Simulation summary

Task: estimate the r2SCAN+rVV10 result for the reaction MoOF4 → MoOF3* + F* at a full inhibitor layer of acetylacetone (enol) (bound by Hacac → C5H7O2* + ½ H2; 2.7 per nm²) on clean W(110) surface (1.48 nm² cell) (remark: other bonds change too).
Answer: r‡(Mo–F) for the reacting atoms 2.57 Å, r‡(Mo–W) for the reacting atoms 2.66 Å and r‡(F–W) for the reacting atoms 2.05 Å